First-principles data

gas-phase reaction [Mo(NH2)5]2 → 2 Mo(NH2)5 by r2SCAN-D4//PBE0-D3(BJ) (remark: not checked against measurements; a ground state's spin is unsure) => heat of dissociation at 298 K 53.0 kJ/mol
gas-phase reaction [La(iPr)3]2 → 2 La(iPr)3 by ωB97M-V//PBE0-D3(BJ) (remark: not checked against measurements) => heat of dissociation at 298 K 165.7 kJ/mol, ΔG$_{rxn}$ at 298 K and 1 bar 104 kJ/mol, ΔG$_{rxn}$ at 500 K and 1 bar 61 kJ/mol, ΔG$_{rxn}$ at 700 K and 1 bar 20 kJ/mol
gas-phase reaction [ZnMe(NMe2)]2 → 2 ZnMe(NMe2) by ωB97M(2)//PBE0-D3(BJ) (remark: not checked against measurements) => heat of dissociation at 298 K 129.2 kJ/mol
gas-phase reaction [Y(iPr)3]2 → 2 Y(iPr)3 by PBE0-D3(BJ) (remark: not checked against measurements) => heat of dissociation at 298 K 198.6 kJ/mol, ΔS$_{rxn}$ at 298 K and 1 bar 227 J/(mol K)
the gas-phase reaction [ZnCl(OtBu)]2 → 2 ZnCl(OtBu) by CCSD(T)//PBE0-D3(BJ) (remark: not checked against measurements) => heat of dissociation at 298 K 215.1 kJ/mol
gas-phase reaction [NiBr2]2 → 2 NiBr2 by ωB97M-V//PBE0-D3(BJ) (remark: not checked against measurements; spin-contaminated; a ground state's spin is unsure) => heat of dissociation at 298 K 128.7 kJ/mol, ΔG$_{rxn}$ at 298 K and 1 bar 84 kJ/mol, ΔG$_{rxn}$ at 500 K and 1 bar 53 kJ/mol, ΔG$_{rxn}$ at 700 K and 1 bar 22 kJ/mol
gas-phase reaction [PbF2]2 → 2 PbF2 by CCSD(T)//PBE0-D3(BJ) (remark: not checked against measurements) => heat of dissociation at 298 K 175.3 kJ/mol
gas-phase reaction [V(OiPr)4]2 → 2 V(OiPr)4 by ωB97M-V//PBE0-D3(BJ) (remark: not checked against measurements; a ground state's spin is unsure) => heat of dissociation at 298 K 110.4 kJ/mol, ΔG$_{rxn}$ at 298 K and 1 bar 29 kJ/mol, ΔG$_{rxn}$ at 500 K and 1 bar -22 kJ/mol, ΔG$_{rxn}$ at 700 K and 1 bar -71 kJ/mol